Calculated properties

When the (11-20) surface of MgGeN2 (space group P3m1) (4.8 Å film) is calculated with SevenNet-l3i5+D3(BJ) (machine-learned potential), the specific surface energy is 1.59 J m⁻².

When the (10-11) face of rhombohedral Ga3Ge2 (space group R-3m) (thickness t = 5.3 Å) is calculated with DFT (r2SCAN) (remark: doubtful: it includes the strain energy of another functional's geometry), the specific surface energy is 0.25 J m⁻².

We ran DFT (PBEsol) on the (001) face of orthorhombic CaF2 (space group Pnma) (thickness t = 10.4 Å) and found that its specific surface energy is 0.53 J m⁻². Experimentally, CaF2 (Fm-3m) has a surface energy of 0.45 J/m² (experimental).

We ran MACE-MPA-0 (machine-learned potential) on the (10-10) face of hexagonal TiO (space group P-62m) (thickness t = 7.3 Å) and found that its specific surface energy is 1.16 J m⁻².

We ran PET-MAD-S 1.6 (machine-learned potential) on the (100) face of orthorhombic GaAlAs2 (space group Pmn21) (thickness t = 6.1 Å) and found that its specific surface energy is 0.81 J m⁻².

We ran PET-OMAD-S (machine-learned potential) on the (100) face of tetragonal PbSi2Ge3 (space group I-4m2) (thickness t = 6.2 Å) and found that its specific surface energy is 0.78 J m⁻².

We ran PET-OMat-S (machine-learned potential) on the (001) surface of Ba2CuO3 (space group Immm) (6.5 Å film) and found that its specific surface energy is 0.37 J m⁻².

We ran DFT (r2SCAN) on the (11-20) face of rhombohedral MgZn4S5 (space group R3m) (thickness t = 3.9 Å) and found that its specific surface energy is 0.45 J m⁻².

We ran PET-OMat-S (machine-learned potential) on the (0001) surface of LiAg2 (space group P-3m1) (6.8 Å film) and found that its specific surface energy is 0.53 J m⁻².

When the (010) face of monoclinic BiInS3 (space group P21/m) (thickness t = 5.8 Å) is calculated with optB88-vdW (remark: doubtful: it includes the strain energy of another functional's geometry), the specific surface energy is 0.65 J m⁻².

When the (0001) face of trigonal Te (space group P3121) (thickness t = 17.9 Å) is calculated with DFT-LDA (remark: doubtful), the specific surface energy is 0.46 J m⁻².

When the (010) surface of alpha-CsSO2F (space group Pnma) (9.5 Å film) is calculated with DFT (PBEsol), the specific surface energy is 0.16 J m⁻².

We ran DFT (PBE) on the (110) face of orthorhombic Ti2ZnSi (space group Pmmm) (thickness t = 6.7 Å) (remark: doubtful: it includes the strain energy of another functional's geometry) and found that its specific surface energy is 1.64 J m⁻².

When the (110) surface of L10 FeNi (space group P4/mmm) (3.5 Å film) is calculated with AM05, the specific surface energy is 2.99 J m⁻².

When the (110) surface of PtNiSi2 (space group P4mm) (4.6 Å film) is calculated with WC (remark: doubtful: it includes the strain energy of another functional's geometry), the specific surface energy is 1.10 J m⁻².

When the (001) face of monoclinic FeNiSi2 (space group P21) (thickness t = 13.4 Å) is calculated with DFT (PBE) (remark: doubtful), the specific surface energy is 2.61 J m⁻².

We ran MEAM (force field) on the (100) face of tetragonal Ni3Fe (space group I4/mmm) (thickness t = 3.5 Å) and found that its specific surface energy is 2.06 J m⁻².

When the (100) face of tetragonal AgTe2Se (space group I4/mmm) (thickness t = 8.8 Å) is calculated with SevenNet-0 (machine-learned potential), the specific surface energy is 0.13 J m⁻².

We ran SCAN on the (11-20) face of rhombohedral GaAl4P4As (space group R3m) (thickness t = 3.9 Å) (remark: doubtful: it includes the strain energy of another functional's geometry) and found that its specific surface energy is 0.78 J m⁻².

When the (100) face of gamma-P3N5 (space group Imm2) (thickness t = 3.9 Å) is calculated with MACE-MPA-0+D3(BJ) (machine-learned potential), the specific surface energy is 2.39 J m⁻².

When the (001) face of cubic MnS2 (space group Pa-3) (thickness t = 10.9 Å) is calculated with DFT (r2SCAN) (remark: doubtful: it includes the strain energy of another functional's geometry), the specific surface energy is 0.60 J m⁻².

We ran PET-OMAD-S+D3(BJ) (machine-learned potential) on the (010) face of monoclinic Cd3HgZnTe5 (space group Cm) (thickness t = 6.8 Å) and found that its specific surface energy is 0.48 J m⁻².

When the (11-20) face of rhombohedral MgSnAs2 (space group R3m) (thickness t = 8.6 Å) is calculated with SevenNet-l3i5 (machine-learned potential), the specific surface energy is 0.40 J m⁻².

We ran DFT (PBEsol) on the (11-20) face of rhombohedral GaBAs2 (space group R3m) (thickness t = 3.7 Å) and found that its specific surface energy is 0.49 J m⁻².